First-principles data

[rev-vdW-DF2] Fe on W's site beside an adatom of H in free-standing monolayer 2H-WSe2 (remark: the same atoms are lower as another defect; its spin or shape changed in this method; such values missed their lab check): (+1/0) thermodynamic transition level above the valence band edge = 0.32 eV, (+1/0) thermodynamic transition level below the conduction band edge = 1.28 eV, (+1/0) charge transition level relative to the vacuum level = -5.00 eV, (0/-1) thermodynamic transition level above the valence band edge = 1.17 eV, (0/-1) thermodynamic transition level below the conduction band edge = 0.43 eV, (0/-1) charge transition level relative to the vacuum level = -4.14 eV
[r²SCAN with HSE06 band edges] HfO2 [P42/nmc], Bi on Hf's site (remark: spin-orbit coupling matters here, and is left out; the host's gap may be too narrow; this method missed its lab check): (+1/-1) thermodynamic transition level above the valence band edge = 2.05 eV, (+1/-1) thermodynamic transition level below the conduction band edge = 4.32 eV
[HSE] 4H-SiC [P63mc], Pd on Si's site, on the hexagonal site of Si, net spin 1 μB at charge +1 and 2 μB at charge 0: (+1/0) thermodynamic transition level above the valence band edge = 0.94 eV, (+1/0) thermodynamic transition level below the conduction band edge = 2.20 eV
[r²SCAN] beta-Si3N4, O–O defect pair (O_N–O_i), in its lowest form at each charge (remark: its two charges lie on unlike sites or axes; not checked against measurements): (-1/-3) thermodynamic transition level above the valence band edge = 4.96 eV, pressure coefficient of the (-1/-3) transition level relative to the valence band maximum = 12 meV/GPa, pressure derivative of the (-1/-3) level depth below the conduction-band minimum = 3 meV/GPa